Q: What does r²SCAN give for Ca5Sn2P6 (Pbam) (at 300 K)?
A: The κ-weighted median phonon group velocity for transport along the most conductive direction is 1.9 km/s and the median phonon lifetime (heat-carrying modes, κ$_{max}$ direction) is 4.7 ps.

Q: What does r2SCAN+rVV10 give for AgAl$_5$Te$_8$ (#111) (calculated at 600 K)?
A: The median phonon group velocity (heat-carrying modes, minimum-κ direction) is 1.1 km/s and the median relaxation time of heat-carrying phonons along the lowest-κ direction is 29 ps.

Q: What does r²SCAN give for ZnSiP (C2/m) (at 600 K)?
A: The κ-weighted median phonon group velocity for transport along the most conductive direction is 2.8 km/s and the median phonon lifetime (heat-carrying modes, κ$_{max}$ direction) is 3.3 ps.

Task: estimate the r2SCAN+rVV10 result for ZnWO$_4$ (zinc tungstate) (#15) (calculated at 300 K).
Answer: median phonon group velocity (heat-carrying modes, minimum-κ direction) 1.1 km/s and median relaxation time of heat-carrying phonons along the lowest-κ direction 32 ps

Q: What does r²SCAN give for Sc$_2$C (discandium carbide) (#164) (calculated at 600 K)?
A: The κ-weighted median phonon group velocity for transport along the most conductive direction is 3.5 km/s and the median phonon lifetime (heat-carrying modes, κ$_{max}$ direction) is 5.1 ps.

Task: estimate the r2SCAN+rVV10 result for MnO$_6$Pd$_2$ (#162) (calculated at 300 K).
Answer: κ-weighted median phonon group velocity for transport along the most conductive direction 3.7 km/s and median phonon lifetime (heat-carrying modes, κ$_{max}$ direction) 26 ps

Task: estimate the r²SCAN result for NaHg2O2I (P6222) (at 300 K).
Answer: κ-weighted median phonon group velocity for transport along the most conductive direction 1.2 km/s and median phonon lifetime (heat-carrying modes, κ$_{max}$ direction) 9.6 ps

Q: What does r²SCAN give for AlO$_5$ScSr$_2$ (#36) (calculated at 300 K)?
A: The κ-weighted median phonon group velocity for transport along the most conductive direction is 2.4 km/s and the median phonon lifetime (heat-carrying modes, κ$_{max}$ direction) is 4.0 ps.

Q: What does r2SCAN+rVV10 give for Ca$_2$GaSbSe$_5$ (#36) (calculated at 300 K)?
A: The κ-weighted median phonon group velocity for transport along the most conductive direction is 1.3 km/s and the median phonon lifetime (heat-carrying modes, κ$_{max}$ direction) is 3.0 ps.

Q: What does r²SCAN give for B1 Ba1 Cu1 Nd1 O5 (P4bm) (temp. 600 K)?
A: The κ-weighted median phonon group velocity for transport along the most conductive direction is 2.1 km/s and the median phonon lifetime (heat-carrying modes, κ$_{max}$ direction) is 2.0 ps.

Q: What does r²SCAN give for Sm3AgSiS7 (P63) (at 300 K)?
A: The median phonon group velocity (heat-carrying modes, minimum-κ direction) is 1.8 km/s and the median relaxation time of heat-carrying phonons along the lowest-κ direction is 16 ps.

Task: estimate the r2SCAN+rVV10 result for GeSbTe$_3$ (#148) (calculated at 300 K).
Answer: median phonon group velocity (heat-carrying modes, minimum-κ direction) 0.98 km/s and median relaxation time of heat-carrying phonons along the lowest-κ direction 42 ps

Q: What does r²SCAN give for RbBe2PH2 (Cmcm) (at 600 K)?
A: The κ-weighted median phonon group velocity for transport along the most conductive direction is 4.0 km/s and the median phonon lifetime (heat-carrying modes, κ$_{max}$ direction) is 0.97 ps.

Task: estimate the r2SCAN+rVV10 result for In$_6$Se$_7$ (#11) (calculated at 300 K).
Answer: median phonon group velocity (heat-carrying modes, minimum-κ direction) 1.2 km/s and median relaxation time of heat-carrying phonons along the lowest-κ direction 14 ps

Task: estimate the r²SCAN result for MoO$_3$ (molybdenum trioxide) (#176) (calculated at 300 K).
Answer: κ-weighted median phonon group velocity for transport along the most conductive direction 2.9 km/s and median phonon lifetime (heat-carrying modes, κ$_{max}$ direction) 4.8 ps

Q: What does r2SCAN+rVV10 give for orthorhombic silicon phosphide (#36) (calculated at 600 K)?
A: The κ-weighted median phonon group velocity for transport along the most conductive direction is 3.4 km/s and the median phonon lifetime (heat-carrying modes, κ$_{max}$ direction) is 16 ps.